DFT-r2SCAN run on MgAl2SiN4 (I-42m), at 600 K finished: κL = 51 W m⁻¹ K⁻¹, lattice thermal conductivity κl in the absence of isotopic disorder = 53 W m⁻¹ K⁻¹, lattice contribution to the thermal conductivity with 100 nm grains = 31 W m⁻¹ K⁻¹, lattice thermal diffusivity = 15 mm²/s, isochoric heat capacity Cv = 3.41 MJ/(m³ K), heat-capacity-weighted anharmonic phonon linewidth as a percentage of frequency = 0.58
DFT-r2SCAN run on NaNdO2 (I4_1/amd), calculated at 300 K finished: κL = 5.8 W m⁻¹ K⁻¹, lattice thermal conductivity κl in the absence of isotopic disorder = 5.8 W m⁻¹ K⁻¹, lattice contribution to the thermal conductivity with 100 nm grains = 3.6 W m⁻¹ K⁻¹, lattice thermal diffusivity = 2.5 mm²/s, isochoric heat capacity Cv = 2.32 MJ/(m³ K), heat-capacity-weighted anharmonic phonon linewidth as a percentage of frequency = 3.0
r²SCAN+rVV10 run on PtS2 (R-3m), calculated at 600 K finished: lattice thermal conductivity (κl) along [100] = 70 W m⁻¹ K⁻¹, κL along b = 70 W m⁻¹ K⁻¹, c-axis phonon thermal conductivity kph = 1.4 W m⁻¹ K⁻¹
r²SCAN+rVV10 run on chalcopyrite CdSiSb2, calculated at 300 K finished: κL = 5.9 W m⁻¹ K⁻¹, lattice thermal conductivity κl in the absence of isotopic disorder = 6.0 W m⁻¹ K⁻¹, lattice contribution to the thermal conductivity with 100 nm grains = 2.7 W m⁻¹ K⁻¹, lattice thermal diffusivity = 4.6 mm²/s, isochoric heat capacity Cv = 1.29 MJ/(m³ K), heat-capacity-weighted anharmonic phonon linewidth as a percentage of frequency = 1.0
DFT-r2SCAN run on NaAl(CO3)(OH)2 (Imma), calculated at 300 K finished: κL = 3.6 W m⁻¹ K⁻¹, lattice thermal conductivity κl in the absence of isotopic disorder = 3.6 W m⁻¹ K⁻¹, lattice contribution to the thermal conductivity with 100 nm grains = 3.1 W m⁻¹ K⁻¹, lattice thermal diffusivity = 1.5 mm²/s, isochoric heat capacity Cv = 2.36 MJ/(m³ K), heat-capacity-weighted anharmonic phonon linewidth as a percentage of frequency = 3.1
DFT-r2SCAN run on SrCu2S2 (Pnma), calculated at 300 K finished: κL = 1.2 W m⁻¹ K⁻¹, lattice thermal conductivity κl in the absence of isotopic disorder = 1.2 W m⁻¹ K⁻¹, lattice contribution to the thermal conductivity with 100 nm grains = 1.0 W m⁻¹ K⁻¹, lattice thermal diffusivity = 0.56 mm²/s, isochoric heat capacity Cv = 2.17 MJ/(m³ K), heat-capacity-weighted anharmonic phonon linewidth as a percentage of frequency = 6.3
DFT-r2SCAN run on GeSiON2 (P2_1), calculated at 300 K finished: lattice thermal conductivity (κl) along [100] = 41 W m⁻¹ K⁻¹, κL along b = 54 W m⁻¹ K⁻¹, c-axis phonon thermal conductivity kph = 39 W m⁻¹ K⁻¹
r²SCAN+rVV10 run on Na2MnGe2Se6 (I4/mcm), calculated at 300 K finished: lattice thermal conductivity (κl) along [100] = 0.72 W m⁻¹ K⁻¹, κL along b = 0.72 W m⁻¹ K⁻¹, c-axis phonon thermal conductivity kph = 1.5 W m⁻¹ K⁻¹
DFT-r2SCAN run on BaVO2(AsO4) (P2_1/c), calculated at 600 K finished: lattice thermal conductivity (κl) along [100] = 0.78 W m⁻¹ K⁻¹, κL along b = 1.2 W m⁻¹ K⁻¹, c-axis phonon thermal conductivity kph = 1.3 W m⁻¹ K⁻¹
r²SCAN+rVV10 run on Sr2ZnAsP (Cmc2_1), calculated at 300 K finished: κL = 0.97 W m⁻¹ K⁻¹, lattice thermal conductivity κl in the absence of isotopic disorder = 0.97 W m⁻¹ K⁻¹, lattice contribution to the thermal conductivity with 100 nm grains = 0.83 W m⁻¹ K⁻¹, lattice thermal diffusivity = 0.63 mm²/s, isochoric heat capacity Cv = 1.53 MJ/(m³ K), heat-capacity-weighted anharmonic phonon linewidth as a percentage of frequency = 6.2
DFT-r2SCAN run on scheelite LiLuF4, calculated at 600 K finished: lattice thermal conductivity (κl) along [100] = 2.6 W m⁻¹ K⁻¹, κL along b = 2.6 W m⁻¹ K⁻¹, c-axis phonon thermal conductivity kph = 3.0 W m⁻¹ K⁻¹
r²SCAN+U run on In2CrF6 (P-1), at 300 K finished: κL = 1.7 W m⁻¹ K⁻¹, lattice thermal conductivity κl in the absence of isotopic disorder = 1.7 W m⁻¹ K⁻¹, lattice contribution to the thermal conductivity with 100 nm grains = 1.5 W m⁻¹ K⁻¹, lattice thermal diffusivity = 0.67 mm²/s, isochoric heat capacity Cv = 2.61 MJ/(m³ K), heat-capacity-weighted anharmonic phonon linewidth as a percentage of frequency = 6.2
r²SCAN+rVV10 run on ZnInGaTeSe3 (P1), at 300 K finished: κL = 5.5 W m⁻¹ K⁻¹, lattice thermal conductivity κl in the absence of isotopic disorder = 5.6 W m⁻¹ K⁻¹, lattice contribution to the thermal conductivity with 100 nm grains = 2.8 W m⁻¹ K⁻¹, lattice thermal diffusivity = 3.8 mm²/s, isochoric heat capacity Cv = 1.46 MJ/(m³ K), heat-capacity-weighted anharmonic phonon linewidth as a percentage of frequency = 0.96
DFT-r2SCAN run on K2NiF4-type Ca2SiO4, calculated at 300 K finished: κL = 16 W m⁻¹ K⁻¹, lattice thermal conductivity κl in the absence of isotopic disorder = 17 W m⁻¹ K⁻¹, lattice contribution to the thermal conductivity with 100 nm grains = 11 W m⁻¹ K⁻¹, lattice thermal diffusivity = 5.8 mm²/s, isochoric heat capacity Cv = 2.85 MJ/(m³ K), heat-capacity-weighted anharmonic phonon linewidth as a percentage of frequency = 1.6
r²SCAN+U run on rhombohedral La2NiMnO6, calculated at 300 K finished: κL = 2.6 W m⁻¹ K⁻¹, lattice thermal conductivity κl in the absence of isotopic disorder = 2.6 W m⁻¹ K⁻¹, lattice contribution to the thermal conductivity with 100 nm grains = 2.3 W m⁻¹ K⁻¹, lattice thermal diffusivity = 0.90 mm²/s, isochoric heat capacity Cv = 2.84 MJ/(m³ K), heat-capacity-weighted anharmonic phonon linewidth as a percentage of frequency = 3.1
r²SCAN+rVV10 run on CaGa2Te4 (Cccm), calculated at 300 K finished: κL = 1.5 W m⁻¹ K⁻¹, lattice thermal conductivity κl in the absence of isotopic disorder = 1.5 W m⁻¹ K⁻¹, lattice contribution to the thermal conductivity with 100 nm grains = 1.1 W m⁻¹ K⁻¹, lattice thermal diffusivity = 1.1 mm²/s, isochoric heat capacity Cv = 1.29 MJ/(m³ K), heat-capacity-weighted anharmonic phonon linewidth as a percentage of frequency = 2.5
DFT-r2SCAN run on LiScP2O7 (P21), at 300 K finished: κL = 3.4 W m⁻¹ K⁻¹, lattice thermal conductivity κl in the absence of isotopic disorder = 3.4 W m⁻¹ K⁻¹, lattice contribution to the thermal conductivity with 100 nm grains = 2.4 W m⁻¹ K⁻¹, lattice thermal diffusivity = 1.6 mm²/s, isochoric heat capacity Cv = 2.12 MJ/(m³ K), heat-capacity-weighted anharmonic phonon linewidth as a percentage of frequency = 2.3
r²SCAN+rVV10 run on Mg3Al2Se6 (R3), calculated at 300 K finished: κL = 4.4 W m⁻¹ K⁻¹, lattice thermal conductivity κl in the absence of isotopic disorder = 4.5 W m⁻¹ K⁻¹, lattice contribution to the thermal conductivity with 100 nm grains = 2.5 W m⁻¹ K⁻¹, lattice thermal diffusivity = 3.1 mm²/s, isochoric heat capacity Cv = 1.44 MJ/(m³ K), heat-capacity-weighted anharmonic phonon linewidth as a percentage of frequency = 1.2
r²SCAN+rVV10 run on KBa4Sb3O (I4/mcm), calculated at 600 K finished: κL = 0.66 W m⁻¹ K⁻¹, lattice thermal conductivity κl in the absence of isotopic disorder = 0.67 W m⁻¹ K⁻¹, lattice contribution to the thermal conductivity with 100 nm grains = 0.55 W m⁻¹ K⁻¹, lattice thermal diffusivity = 0.58 mm²/s, isochoric heat capacity Cv = 1.14 MJ/(m³ K), heat-capacity-weighted anharmonic phonon linewidth as a percentage of frequency = 4.7
DFT-r2SCAN run on BiPtSbO6 (P-31c), calculated at 300 K finished: κL = 7.9 W m⁻¹ K⁻¹, lattice thermal conductivity κl in the absence of isotopic disorder = 7.9 W m⁻¹ K⁻¹, lattice contribution to the thermal conductivity with 100 nm grains = 5.3 W m⁻¹ K⁻¹, lattice thermal diffusivity = 3.4 mm²/s, isochoric heat capacity Cv = 2.36 MJ/(m³ K), heat-capacity-weighted anharmonic phonon linewidth as a percentage of frequency = 0.96
DFT-r2SCAN run on SrNb2O4 (Pbcm), calculated at 600 K finished: lattice thermal conductivity (κl) along [100] = 14 W m⁻¹ K⁻¹, κL along b = 4.1 W m⁻¹ K⁻¹, c-axis phonon thermal conductivity kph = 12 W m⁻¹ K⁻¹
r²SCAN+U run on CaTiF5 (C2/c), calculated at 300 K finished: lattice thermal conductivity (κl) along [100] = 2.9 W m⁻¹ K⁻¹, κL along b = 1.7 W m⁻¹ K⁻¹, c-axis phonon thermal conductivity kph = 2.2 W m⁻¹ K⁻¹
DFT-r2SCAN run on YOF (Pbca), calculated at 600 K finished: κL = 2.7 W m⁻¹ K⁻¹, lattice thermal conductivity κl in the absence of isotopic disorder = 2.8 W m⁻¹ K⁻¹, lattice contribution to the thermal conductivity with 100 nm grains = 2.5 W m⁻¹ K⁻¹, lattice thermal diffusivity = 0.92 mm²/s, isochoric heat capacity Cv = 3.00 MJ/(m³ K), heat-capacity-weighted anharmonic phonon linewidth as a percentage of frequency = 6.8
DFT-r2SCAN run on LaAlTeO6 (P-31c), calculated at 600 K finished: lattice thermal conductivity (κl) along [100] = 4.3 W m⁻¹ K⁻¹, κL along b = 4.3 W m⁻¹ K⁻¹, c-axis phonon thermal conductivity kph = 3.2 W m⁻¹ K⁻¹
DFT-r2SCAN run on Mg2VO3(PO4) (Cm), calculated at 300 K finished: κL = 2.9 W m⁻¹ K⁻¹, lattice thermal conductivity κl in the absence of isotopic disorder = 2.9 W m⁻¹ K⁻¹, lattice contribution to the thermal conductivity with 100 nm grains = 2.4 W m⁻¹ K⁻¹, lattice thermal diffusivity = 1.1 mm²/s, isochoric heat capacity Cv = 2.49 MJ/(m³ K), heat-capacity-weighted anharmonic phonon linewidth as a percentage of frequency = 4.3
DFT-r2SCAN run on La3CuO6 (P2/m), calculated at 300 K finished: lattice thermal conductivity (κl) along [100] = 6.4 W m⁻¹ K⁻¹, κL along b = 6.3 W m⁻¹ K⁻¹, c-axis phonon thermal conductivity kph = 5.5 W m⁻¹ K⁻¹
DFT-r2SCAN run on Ca2GeO4 (Pnma), at 300 K finished: lattice thermal conductivity (κl) along [100] = 5.1 W m⁻¹ K⁻¹, κL along b = 8.0 W m⁻¹ K⁻¹, c-axis phonon thermal conductivity kph = 8.1 W m⁻¹ K⁻¹ [measured: Ca2GeO4 (cunyite, Pnma): thermal conductivity = 3 W/(m K) (298 K, Cr4+-doped laser crystal)]
r²SCAN+U run on CoVO4 (Cmcm), calculated at 300 K finished: lattice thermal conductivity (κl) along [100] = 33 W m⁻¹ K⁻¹, κL along b = 33 W m⁻¹ K⁻¹, c-axis phonon thermal conductivity kph = 40 W m⁻¹ K⁻¹
DFT-r2SCAN run on Ba2ZnO3 (C2/c), at 300 K finished: lattice thermal conductivity (κl) along [100] = 1.8 W m⁻¹ K⁻¹, κL along b = 1.9 W m⁻¹ K⁻¹, c-axis phonon thermal conductivity kph = 2.2 W m⁻¹ K⁻¹
DFT-r2SCAN run on InHfSbO6 (P-31c), calculated at 300 K finished: lattice thermal conductivity (κl) along [100] = 10 W m⁻¹ K⁻¹, κL along b = 10 W m⁻¹ K⁻¹, c-axis phonon thermal conductivity kph = 8.2 W m⁻¹ K⁻¹
r²SCAN+U run on MnSnGeO6 (P4_2nm), calculated at 600 K finished: κL = 10 W m⁻¹ K⁻¹, lattice thermal conductivity κl in the absence of isotopic disorder = 10 W m⁻¹ K⁻¹, lattice contribution to the thermal conductivity with 100 nm grains = 7.1 W m⁻¹ K⁻¹, lattice thermal diffusivity = 2.8 mm²/s, isochoric heat capacity Cv = 3.68 MJ/(m³ K), heat-capacity-weighted anharmonic phonon linewidth as a percentage of frequency = 2.1
r²SCAN+U run on SrMn2F6 (P-31m), at 300 K finished: κL = 3.0 W m⁻¹ K⁻¹, lattice thermal conductivity κl in the absence of isotopic disorder = 3.1 W m⁻¹ K⁻¹, lattice contribution to the thermal conductivity with 100 nm grains = 2.4 W m⁻¹ K⁻¹, lattice thermal diffusivity = 1.3 mm²/s, isochoric heat capacity Cv = 2.41 MJ/(m³ K), heat-capacity-weighted anharmonic phonon linewidth as a percentage of frequency = 4.2